a-InGaO (In:Ga = 3:1), O atom (bonded to 3 In and 1 Ga at 1.99 to 2.21 Å), defect-free, quenched sample 1 / r2SCAN with semicore states (remark: such values missed their lab check; a learned potential made the glass) / quadrupole coupling C_Q of ¹⁷O: -2.02 MHz